Calculated properties

1. AsCl$_{3}$ in P2$_{1}$2$_{1}$2$_{1}$, #19: PBEsol, on the structure from r²SCAN+D4 PBEsol high-frequency dielectric constant 3.18
2. VSiF6 in R-3: PBEsol, on the structure from r²SCAN+U PBEsol high-frequency dielectric constant 2.32
3. ZnCuBS$_{3}$ in C222$_{1}$, #20: PBEsol, on the structure from r²SCAN PBEsol high-frequency dielectric constant 7.67